Calculated properties

crystal, space group, functional, result
Hf4Pd15Al, No. 123, r2SCAN meta-GGA, reflectance (450 nm) 63 %; reflectance (550 nm) 61 %; reflectance (633 nm) 57 %; reflectance (650 nm) 57 %
Y2Ag5, No. 72, r2SCAN meta-GGA, nearest neighbours (Ag–Ag) 2.82 Å; nearest neighbours (Y–Ag) 3.07 Å
Ti3Ir2Au3, P-62m, r2SCAN meta-GGA, shear modulus 73.0 GPa; Young's modulus 194 GPa; Poisson ratio 0.33; density 14.2 g/cm³; hydrostatic bulk modulus 186 GPa; universal anisotropy index 0.08
Sr6NiGa, No. 38, r2SCAN meta-GGA, nearest neighbours (Ni–Ga) 2.37 Å; nearest neighbours (Sr–Ni) 2.96 Å; nearest neighbours (Sr–Ga) 3.34 Å; nearest neighbours (Sr–Sr) 3.74 Å